First-principles data

(112) Ir4ZnAl3 surface (Pmmm)
functional: r2SCAN
surface energy per unit area: 2.32 J m-2

CaAgAs (P-62m)
functional: r2SCAN
E_form: -0.90 eV per atom

spinel MnRh2O4
functional: r2SCAN+U
modulus of rigidity: 51 GPa
tensile modulus: 139 GPa

V5Si3B (P63/mcm)
functional: r2SCAN
V/N: 11.9 A^3/atom

Co3(BO3)(PO4) (Cm)
functional: r2SCAN+U
E_form: -1.99 eV per atom

WMo3 (Fm-3m)
functional: r2SCAN+DMFT at 600 K with a fixed double counting, paramagnetic
calculated paramagnetic-phase band gap from dynamical mean-field theory: 0.0 eV
DMFT mass enhancement: 1.07
DMFT instantaneous local magnetic moment: 1.728 μB
DMFT persistent local moment: 0.07 μB

LaCu3Ru4O12 (Im-3)
functional: r2SCAN
B0: 234 GPa

LiBSe2 (I-42d)
functional: HSE06
calculated min. direct gap: 2.83 eV